Simulation summary

At the RPBE level, Si guest atoms at the symmetric (11$\bar{2}$2)[1$\bar{1}$00] tilt boundary of hcp Ru (solute coverage 1.06 atoms/nm²) (remark: the same calculation in r2SCAN missed its lab check) shows a segregation energy from its most stable site in bulk Ru (negative if bound) (most stable site) of -0.32 eV.